Simulation summary

We ran DFT (r2SCAN) on TeMoO6 in P4mm (on the lattice of WMoO6) (remark: without LO-TO splitting) and found that its highest zone-center phonon frequency is 982 cm⁻¹. When alpha-FeSO4 in Cmcm (+2.4% uniaxial strain along [100], other dimensions held) is calculated with PBE+U, the net magnetic moment is 0.67 μB per atom. When a sheet of IrNbS4 is calculated with rSCAN, the ionization potential is 5.41 eV. We ran DFT (PBE) on Ba2LaNbO6 in No. 225 and found that its lowest optical phonon at the zone centre (negative if imaginary) is -145.1 cm⁻¹, its mean electronic relative permittivity is 4.813, its long-wavelength refractive index (mean over directions) is 2.194 and its birefringence (extraordinary less ordinary index) is 0.000. When Ba2TiSnO6 in No. 123 ((001) in-plane biaxial strain of +0.5%) is calculated with DFT (PBEsol), the volume is 13.5 Å³ per atom. We ran PET-OMat-S (machine-learned potential) on luzonite-type In0.75Ga0.25As in No. 215 and found that its shear modulus (Hill average) is 26.94 GPa, its Young's modulus (Hill average) is 68.67 GPa, its elastic constant C11 is 74.72 GPa, its elastic constant C12 is 38.73 GPa, its elastic constant C44 is 35.31 GPa and its Poisson's ratio (Hill average) is 0.274. We ran DFT (PBEsol) on LiVF3 in R-3 (-0.5% biaxial strain in the (0001) plane) and found that its net magnetic moment is 0.00 μB per atom. When GaBi5 in No. 189 is calculated with DFT (PBEsol), the volume is 28.7 Å³ per atom. We ran DFT (PBE) on a two-dimensional structure of SnI2 and found that its lowest optical phonon at the zone centre (negative if imaginary) is 56.51 cm⁻¹. When ordered Ba0.5Sr0.5NbO3 in No. 123 ((001) in-plane biaxial strain of -1.5%) is calculated with DFT (PBE), the density of states at the Fermi level is 0.256 states/eV per atom. We ran PBE+D3(BJ) on SnSiC2 in P3m1 (on the lattice of PbSiC2) and found that its computed smallest direct gap is 1.597 eV. When Pb6MgZnSe8 in P2/m is calculated with DFT (PBE) (remark: doubtful: the gap is so narrow that the bands may be inverted), the mean electron effective mass is 0.22 electron masses. We ran DFT (PBE) on Ga2AlN3 in No. 186 (remark: doubtful: it includes the strain energy of another functional's geometry) and found that its formation energy is -0.79 eV per atom. When SrCd2PAs in P4mm is calculated with PET-OMAD-S (machine-learned potential), the formation energy is -0.47 eV per atom. We ran DFT (PBE) on Mo3W5N8 in C2/m (-1.2% uniaxial strain along [001]) and found that its lattice constant a is 9.927 Å, its lattice constant b is 5.729 Å, its lattice constant c is 5.698 Å, its density is 13.52 g/cm³, its mean distance to the nearest neighbour is 2.176 Å and its shortest distance from N to its first shell of neighbours is 2.169 Å. We ran PBE+D4 on CuInO2 in No. 99 (P = 8 GPa) and found that its density of states within about 0.2 eV of the Fermi level is 0.267 states/eV per atom. When Co4Zr3Ge6 in No. 139 is calculated with DFT (PBE), the volume is 15.7 Å³ per atom. We ran DFT (PBEsol) on CrTiNbN3 in No. 156 ((11-20) in-plane biaxial strain of +2%) and found that its lattice constant a is 3.041 Å, its lattice constant c is 7.368 Å, its density is 6.723 g/cm³, its mean distance to the nearest neighbour is 2.091 Å, its shortest distance from N to its first shell of neighbours is 2.052 Å and its longest distance from N to its first shell of neighbours is 2.221 Å. When AgTl in No. 123 (using the AgCd cell parameters) is calculated with PET-OMat-S (machine-learned potential) (remark: doubtful: it relaxed to a cell whose proportions differ from the given one's by over 8%), the shear modulus (Hill average) is 17.50 GPa, the Young's modulus (Hill average) is 49.75 GPa, the elastic constant C11 is 146.4 GPa, the elastic constant C12 is 99.88 GPa, the elastic constant C13 is 86.83 GPa and the elastic constant C33 is 123.6 GPa. We ran DFT (PBE) on InGaZnO4 in No. 160 ((0001) in-plane biaxial strain of -1.5%) and found that its lattice constant a is 3.306 Å, its lattice constant c is 26.48 Å, its density is 6.242 g/cm³, its mean distance to the nearest neighbour is 2.001 Å, its shortest distance from O to its first shell of neighbours is 1.909 Å and its longest distance from O to its first shell of neighbours is 2.205 Å. Experimentally, InGaZnO4 (amorphous) has a density of 5.9 g/cm³ (film, X-ray reflectivity). We ran MACE-MPA-0 (machine-learned potential) on PdCo3 in No. 187 (remark: without LO-TO splitting) and found that its highest zone-center phonon frequency is 245 cm⁻¹. We ran DFT (PBEsol) on LaVO3 in R-3c (+4.5% shear strain between [11-20] and [1-100]) and found that its net magnetic moment is 0.40 μB per atom. When MnFe2Pt2Ni7 in No. 25 is calculated with DFT (PBE), the lattice constant a is 3.643 Å, the lattice constant b is 3.671 Å, the lattice constant c is 10.89 Å, the density is 11.04 g/cm³ and the mean distance to the nearest neighbour is 2.522 Å. When CsCdI2Br in No. 69 is calculated with PBE+SOC, the mean electron effective mass is 0.25 electron masses. We ran r²SCANh on ordered Ge0.5Si0.5O2 in No. 65 and found that its computed smallest direct gap is 4.427 eV. We ran DFT (r2SCAN) on HfNbN2 in No. 187 (P = 5 GPa) and found that its density of states within about 0.2 eV of the Fermi level is 0.330 states/eV per atom and its mean Fermi velocity is 4.767 10⁵ m/s. When ordered Si0.5Ge0.5 in No. 216 (using the SiSn cell parameters) is calculated with DFT (PBEsol), the longitudinal speed of sound in a polycrystal is 4.743 km/s, the transverse speed of sound in a polycrystal is 3.493 km/s and the elastic Debye temperature is 373.8 K. When BiInO3 in No. 62 is calculated with HSE06@PBE, the computed smallest direct gap is 3.576 eV. When Al7PAs6 in No. 44 ((001) in-plane biaxial strain of -0.5%) is calculated with GFN1-xTB (tight binding), the volume is 21.5 Å³ per atom. We ran DFT (PBE) on Mn2NiZn in No. 123 (+2% axial strain in the [100] direction) and found that its density of states within about 0.2 eV of the Fermi level is 0.714 states/eV per atom, its mean Fermi velocity is 3.386 10⁵ m/s, its spin polarisation near the Fermi level is -44.62 %, its largest spin moment on one atom is 3.402 μB, its energy relative to the unstrained cell is 0.307 meV/atom and its uniaxial stress, positive in tension is 0.498 GPa. When Ba3SnTi2O9 in P4/mmm (at 16 GPa) is calculated with PBE0, the computed band gap is 4.06 eV. When ordered Ge0.375Si0.625 in No. 38 (-2.4% axial strain in the [010] direction) is calculated with DFT (r2SCAN), the computed band gap is 0.44 eV.